Simulation summary

Calculations on Ir2NbAl [Fm-3m] with DFT (PBEsol) yield a net magnetic moment μ of 0.00 μ_B/atom.
Calculations on Pb2SeS [R-3m] with r2SCAN meta-GGA yield a net magnetic moment μ of 0.00 μ_B/atom.
With r2SCAN meta-GGA, we obtain for the cesium rubidium oxide Cs2Rb4O [I4/mmm, no. 139] (remark: the magnetic order is undecided) a net magnetic moment μ of 0.07 μ_B/atom.
Calculations on the thallium lanthanum selenide TlLaSe2 [R-3m, no. 166] with r2SCAN meta-GGA yield a net magnetic moment μ of 0.00 μ_B/atom.